When the (1 1 0) β-nickel monoaluminide surface (16.2 Å film) is calculated with DFT (r2SCAN), the surface energy is 1.77 J/m².